DFT results

Crystal, Case, Theory, Remark, Shortest P(adsorbate)-Zn(surface) bond length [angstrom], Maximum change in P–H bond length upon adsorption [angstrom]
PH3 on fluorinated wurtzite ZnO(10-10) with 11.9 F/nm², "adsorbed without dissociation, 0.75/nm²", r2SCAN+rVV10, "the surface is metastable, as it has a lower form; a bond of the surface opens", 2.35, -0.016